Computed values

According to BEEF-vdW on rev-vdW-DF2 geometries, an ordered monolayer of the alkyne C8H6 (R-C≡CH → RCC* + ½ H2, R = phenyl) on bare Cu(100) (remark: this kind of calculation missed its lab check) has a surface coverage that minimizes the energy per molecule (out of 3.94, 4.51 and 5.26) of 3.94 molecules/nm².
According to r2SCAN+rVV10//rev-vdW-DF2, the reaction Si3H8* → SiH3SiH2SiH2* + H* on Si-terminated MnP-type RhSi(011) (axes b < a < c) precovered with 4.4 CH2CHCH2 per nm² (1.58 nm² cell) (remark: the same calculation in rev-vdW-DF2 missed its lab check on clean surfaces' barriers; the layer rearranges into a higher form than its reference, and a lower one may exist; the clean surface was searched harder than the layer; it binds differently on the clean surface) has a difference in gas-referenced transition-state energy between the covered and clean surfaces (covered − clean) of 2.42 eV.
According to HSE06, substrate-free 1L-TiS$_3$ with one adsorbed H atom (remark: depends on the cell's size; the same atoms are lower as another defect; such values missed their lab check) has a (+/0) charge transition level above the VBM of 0.64 eV, a (+/0) charge transition level below the CBM of 0.45 eV and a vacuum-aligned ε(+1/0) of -5.13 eV.
At the r2SCAN+rVV10//rev-vdW-DF2 level, SiH2Cl adsorbed on Si-terminated NbSi2(10-12) precovered with 6.5 Br per nm² (1.53 nm² cell) (remark: the same calculation in rev-vdW-DF2 missed its lab check on clean surfaces; the surface itself rearranges) shows a formation energy w.r.t. SiH$_4$(g) + HCl(g) + H$_2$(g) of -0.77 eV and an adsorption energy relative to that on the clean surface (positive = destabilized) of 1.08 eV.
At the r2SCAN+rVV10 level, the SiH$_2$I$_2$ + clean bixbyite In$_2$O$_3$(111) system (coverage 0.56 per nm², intact) (remark: at best metastable, as a reacted form is lower in r2SCAN+rVV10) shows a shortest bond from adsorbate I to surface In of 3.13 Å, a shortest bond from adsorbate H to surface In of 2.01 Å, a shortest bond from adsorbate Si to surface O of 1.71 Å, a largest adsorption-induced change in Si-H bond length of 0.160 Å and a largest adsorption-induced change in I-Si bond length of 0.103 Å.
At the DD-PBE0 on HSE06 geometries level, F on O's site next to F on O's site in Si2N2O (space group Cmc21) (charge -1, spin 1/2, about Cs symmetry, nucleus: F with 2 Si at 1.89 to 1.92 Å, part of the defect, 1.89 Å from the atom with the most spin) (remark: this charge is never the stable one) shows an isotropic part of the fluorine-19 hyperfine coupling of 466 MHz, a ¹⁹F axial hyperfine parameter (A∥ − a$_{iso}$)/2 of 156 MHz and a Voronoi spin population of the atom of 0.091 electrons.
At the LAK on r2SCAN geometries level, an O atom (bonded to 4 In at 2.17 to 2.26 Å) in amorphous In-Ga mixed oxide with a molar In-to-Ga ratio of 2:1 (defect-free, quenched sample 7) (remark: such values missed their lab check; a learned potential made the glass) shows a C_Q (e²qQ/h) of ¹⁷O of -2.77 MHz.
According to RPBE on r2SCAN+rVV10 geometries, a shorted metal-ferroelectric-metal structure of Pca2_1 Hf$_{0.5}$Zr$_{0.5}$O$_2$(001) with Mo(110) as top and bottom electrodes (8 cation planes thick, ordered alloy, bcc Mo strained to fit the film, abrupt single-domain model, polarization counted from cubic fluorite, with Mg in place of all the outermost cations and 1 O removed for each outermost cation at its top interface) (remark: not checked against measurements; such voltages were far off in lab checks, mostly with the wrong sign) has a built-in voltage (Φ$_{Bn}$,top − Φ$_{Bn}$,bottom)/q at D = 0 of 0.95 V.
At the DD-r2SCAN level, the complex formed by Li incorporated on the Zn sublattice and Sn incorporated on the Ga sublattice in IGZO (InGaZnO$_4$) (space group P2/m) (with its cations ordered, net spin 1 μB at charge +1 and 0 μB at charge 0) (remark: such barriers missed their lab check, and real ones can be far lower) shows a height of the crossing point above the initial-state minimum in the configuration coordinate diagram, electron capture at q = +1 of 0.65 eV.
According to HSE06, the complex formed by Fe incorporated on the Ga sublattice and S incorporated on the N sublattice in wurtzite gallium nitride (space group P6$_3$mc) (charge +1, spin 5/2, about C3v symmetry, nucleus: Ga with 4 N at 1.94 to 1.98 Å, 4.77 Å from the atom with the most spin) (remark: the isotropic part lacks core polarization) has a ⁶⁹Ga isotropic hyperfine coupling of 2.72 MHz and an anisotropic part (A∥ − a$_{iso}$)/2 of the ⁶⁹Ga hyperfine interaction of 0.63 MHz.
According to rev-vdW-DF2, Al(N(CH$_3$)$_2$)3* → Al(N(CH$_3$)$_2$)2* + N(CH$_3$)$_2$* on the Al-terminated (100) surface of RuAl with 5.0 Cl/nm² preadsorbed (1.61 nm² cell) (remark: this method missed its lab check on clean surfaces' barriers; the layer rearranges into a higher form than its reference, and a lower one may exist; it binds differently on the clean surface) has a difference in gas-referenced transition-state energy between the covered and clean surfaces (covered − clean) of 0.22 eV.
According to DLPNO-CCSD(T)/CBS//B3LYP-D4 plus ωB97M-V/SMD solvation, hydrolytic Si–N scission by the acid H$_3$O⁺(aq) in a Si(OH)$_3$-NHSiH$_3$ cluster representing silicon nitride (no further explicit waters, etchant at 1 mol/L, associative path) (remark: this method missed its lab check; with so few waters the separated reactants lie too high, so the etchant seems too reactive) has a free energy of the pre-reaction complex with respect to the isolated reactants at 25 °C of -29.6 kJ mol⁻¹, a Gibbs free energy change for forming the intermediate adduct from the separated reactants at 25 °C of -25.0 kJ mol⁻¹, a ΔG(isolated reactants → transition state 2) for cleavage of the Si–N bond at 25 °C of 27.4 kJ mol⁻¹ and a free energy of the product complex with respect to the isolated reactants at 25 °C of -89.0 kJ mol⁻¹.
According to PBEsol on HSE06 geometries, W incorporated on the Al sublattice in wurtzite aluminum nitride (charge +2, spin 1/2, about Cs symmetry, nucleus: Al with 4 N at 1.85 to 1.99 Å, 3.05 Å from the atom with the most spin, mean of 2 alike) (remark: the isotropic part lacks core polarization) has an isotropic hyperfine parameter a for ²⁷Al of 9.08 MHz and a ²⁷Al anisotropic hyperfine constant b (A∥ = a + 2b) of 0.65 MHz.
According to DD-PBE0 on HSE06 geometries, the complex formed by Fe incorporated on the Ga sublattice and Zn incorporated on the Ga sublattice in monoclinic gallium(III) oxide (charge -1, spin 5/2, on the Ga site with 4 O at a mean 1.84 Å and the Ga site with 6 O at a mean 2.00 Å, about C1 symmetry, nucleus: Fe with 6 O at 1.88 to 2.17 Å, part of the defect and with the most spin) has a Voronoi spin population of the atom of 4.300 electrons.
According to r2SCAN, Y on La's site next to interstitial O in hexagonal La2O3 (space group P-3m1) (charge -2, on the O site with 4 La at 2.37 to 2.45 Å) has a Bader charge on a single O atom at 1.1 Å from the defect centre of -1.33 e, a Bader charge on a single La atom at 1.6 Å from the defect centre of 2.07 e, a Bader charge on a single O atom at 1.9 Å from the defect centre of -1.38 e, a Bader charge on a single La atom at 2.6 Å from the defect centre of 2.09 e, a Bader charge on a single La atom at 2.7 Å from the defect centre of 2.05 e and a Bader charge on a single O atom at 3.1 Å from the defect centre of -1.39 e.
According to rev-vdW-DF2, the band of the rock of CH3 bonded to Si (the highest in wavenumber of 3 such; 3 modes per cell) at the reacting site after the step SiMe3(NMe2) → SiMe3* + NMe2* on adsorbate-free Au(111) (1.2 nm² cell) (remark: not checked against measurements; the real surface's full reconstruction is left out; the product may have lower forms) has an IR band intensity per simulation cell (electric field along the surface normal) of 68 km/mol.
At the r2SCAN level, an O atom (bonded to 1 Ga and 2 Zn; 3.83 Å from the defect) at an O vacancy (charge 0; the missing O was bonded to 1 Ga and 2 Zn; nearest metals Ga at 1.4 Å, Zn at 1.5 Å, Zn at 1.8 Å, Ga at 3.3 Å and Ga at 3.4 Å) in amorphous Ga-Zn mixed oxide with a molar Ga-to-Zn ratio of 1:1 (remark: not checked against measurements; a learned potential made the glass; with the core hole its sign may differ) shows a ΔE$_B$(O 1s, initial state) with respect to the pristine-film O average of -0.04 eV and an initial-state O 1s core-level shift (CLS) from the same atom's binding energy in the pristine structure of -0.02 eV.
At the HSE06 level, N on Ge's site next to Si on Ge's site in diamond-cubic Ge (space group Fd-3m) (in its lowest form at each charge) shows a (+/0) charge transition level above the VBM of 0.04 eV, a pressure coefficient of the energy separation from the VBM up to the (+1/0) level of 41 meV/GPa and a pressure derivative of the (+1/0) level depth below the conduction-band minimum of 10 meV/GPa.
According to HSE06, Os incorporated on the Sn sublattice in rutile tin dioxide (charge +1, spin 3/2, about D2h symmetry, nucleus: Os with 6 O at 1.96 to 1.98 Å, part of the defect and with the most spin) (remark: transition-metal guests' couplings missed their lab check; the orbital term is left out, and may be large; the isotropic part lacks core polarization; in a test radical the isotropic part was over 25% off the all-electron value) has a ¹⁸⁹Os anisotropic hyperfine parameter b (A$_∥$ = a + 2b) of 2.31 MHz.
According to RPBE ΔSCF on r2SCAN+rVV10 geometries, a W atom (in Cl4W; bonded to 4 Cl, and to 2 Ir of the surface) of the adsorbed product of the step WCl5 → WCl4* + Cl* on adsorbate-free Ir(111) (coverage 0.98 per nm²) (remark: not checked against measurements; the product may have lower forms; about the mean of a spin-split line; less sure for a transition metal in a compound) has a shift in W 4f7/2 core ionisation energy (binding energy plus adsorbate-free surface work function) relative to tungsten attached to 6 F in WF$_6$ gas of -7.44 eV.
At the HSE06 level, Ca on Al's site next to Hf on Al's site in alpha-Al2O3 (space group R-3c) (in its lowest form at each charge) (remark: the supercell may bias an open shell's anisotropy; not checked against measurements) shows a lowest diagonal component of the elastic dipole tensor in its principal axes, for charge state +1 and a Fermi level at the valence band edge (positive if it swells the crystal) of 34.7 eV, an intermediate principal value of the elastic dipole tensor (positive = expansive) for charge state +1, Fermi level at the VBM of 36.0 eV and a P$_{max}$(q = +1, E$_F$ = E$_{VBM}$), largest eigenvalue of the elastic dipole tensor (positive = expansion) of 39.9 eV.
According to r2SCAN+rVV10, the reaction Nb-O + NH3 → Nb-NH2 + H-O of one molecule with one Nb-O bond in a-Nb$_2$O$_5$ (at one 2.05 Å bond picked as typical, with the attacked Nb bonded to 7 O, and the leaving O to 2 Nb at an angle of 110° to the bond) (remark: barely checked against measurements; a learned potential made the glass; other bonds change too; probably about 0.2 eV too low, to judge by coupled cluster on molecules; the search is unsure in glasses with a metal; the attacked bond doesn't fully break) has a relative TS energy ΔE$_{TS}$ (w.r.t. the gas-phase reactant and guest-free glass) of 1.36 eV.
At the rev-vdW-DF2 level, inward diffusion of H at the Al-terminated Al3Ti(110) surface (1.4 H atoms/nm², from its most stable site up to 2.15 Å deep to that 2.15 to 5 Å deep) (remark: not checked against measurements) shows a ZPE-uncorrected overall barrier of 0.19 eV, a change in the energy barrier on including zero-point energy of 0 eV and a ν$_0$(300 °C) of 7.8e+12 s⁻¹.
According to HSE06, an Ir interstitial defect in beta-silicon nitride (charge +2, spin 1/2, about Ci symmetry, nucleus: Ir with 6 N at 2.26 to 2.54 Å, part of the defect and with the most spin) (remark: transition-metal guests' couplings missed their lab check; much of the isotropic part may be the PAW potential's error; the PAW potential made test molecules' isotropic parts too large; the orbital term is left out, and may be large; the isotropic part lacks core polarization; in a test radical the isotropic part was over 25% off the all-electron value) has an isotropic ¹⁹³Ir hyperfine coupling a of 12.8 MHz.
At the PBE0-D3(BJ)/SMD//B3LYP-D4 level, the aqueous cleavage of the B-O bond of B(OH)F-OSi(OH)$_3$ (a cluster model of borosilicate glass) by HF$_2$⁻ with NH$_4$⁺ (3 further explicit waters, etchant at 1 mol/L, its parts already together, an alternative to the lowest path found, associative path) (remark: this method missed its lab check) shows a largest free energy barrier at 25 °C measured from the reactants or any preceding minimum of 54.5 kJ mol⁻¹.
At the PBE0-D3(BJ)/SMD//B3LYP-D4 level, Si–C bond cleavage in the SiC or SiCO cluster model SiF$_3$-CH$_2$SiH$_3$ by H$_3$PO$_4$ in aqueous solution (3 further explicit waters, etchant at 1 mol/L, associative path) (remark: this method missed its lab check) shows a free energy of the pre-reaction complex with respect to the isolated reactants at 25 °C of 29.9 kJ mol⁻¹, a Gibbs energy of the first transition state relative to the separated reactants (2 Si-O bonds form, 25 °C) of 86.8 kJ/mol, a Gibbs free energy change for forming the intermediate adduct from the separated reactants at 25 °C of 62.6 kJ mol⁻¹, a ΔG of TS2 vs. separated reactants (Si–C cleavage + H transfer, 25 °C) of 148.6 kJ mol⁻¹ and a free energy of the product complex with respect to the isolated reactants at 25 °C of -52.6 kJ mol⁻¹.
According to PBEsol, the TiC(100)-supported Nb_2 cluster (bare support) (lowest form found, unreacted with the surface) (remark: the same calculation in r2SCAN+rVV10 missed its lab check) has an island binding energy per atom with respect to well-separated adatoms (> 0 if bound) of 0.48 eV, an energy to remove one atom from the cluster as an isolated adatom of 0.96 eV and a formation energy per atom with respect to bulk metal of 1.79 eV.
At the r2SCAN + T-matrix and Boltzmann transport level, a P interstitial defect in cubic aluminum arsenide (charge -1, no free-carrier scattering, 1e20 defects/cm³, 300 K, relaxation-time approximation) (remark: this method missed its lab check on dopants that give free carriers; the defect's scattering is probably a little low) shows a frequency below which phonons carry 50% of the heat of 1.6 THz and a mean free path below which phonons carry 50% of the heat of 190 nm.
According to HSE06 band edges on the r2SCAN+rVV10 line-up, the short-circuited TiN(111)/Pca2_1-Hf$_{0.5}$Zr$_{0.5}$O$_2$(001)/TiN(111) heterostructure with each electrode terminated by its Ti plane (8 cation planes thick, ordered alloy, rock-salt TiN strained to fit the film, abrupt single-domain model, polarization counted from cubic fluorite, with 1/6 O added for each outermost cation at its top interface, polarized away from the top interface) (remark: this method missed its lab check; the film became distorted at an interface) has a conduction-band offset from the electrode Fermi level (P toward the interface) of 0.82 eV.
According to r2SCAN+rVV10, the short-circuited TiN(111)/Pca2_1-HfO$_2$(001)/TiN(111) heterostructure with each electrode terminated by its Ti plane (8 cation planes thick, rock-salt TiN strained to fit the film, abrupt single-domain model, polarization counted from cubic fluorite, with 1/2 O removed and 1/2 F added for each outermost cation at its top interface, polarized toward the top interface) (remark: not checked against measurements) has a top-interface CBO shift from the stoichiometric-interface value of -0.29 eV.
According to PW6B95-D3(BJ)//ωB97X-D3(BJ), the gas-phase addition W((CH$_3$)$_3$CN)2(N(CH$_3$)$_2$)2 + NH$_3$ → W((CH$_3$)$_3$CNH)((CH$_3$)$_3$CN)(N(CH$_3$)$_2$)2(NH$_2$) (remark: not checked against measurements) has an enthalpy of reaction at 298 K of 0.4 kJ mol⁻¹.
According to harmonic transition-state theory on r2SCAN+rVV10//rev-vdW-DF2, the reaction SiN(CH3)2* → N(CH3)2* + Si* on Ru/Si-terminated CsCl-type RuSi(110) precovered with 14.4 Si per nm² (0.97 nm² cell) (remark: the same calculation in rev-vdW-DF2 missed its lab check on clean surfaces' barriers; the surface itself rearranges) has a base-10 logarithm of the forward reaction rate constant in s⁻¹ at 200 °C of 2.1, a base-10 logarithm of the forward reaction rate constant in s⁻¹ at 300 °C of 3.9 and a base-10 logarithm of the forward reaction rate constant in s⁻¹ at 400 °C of 5.2.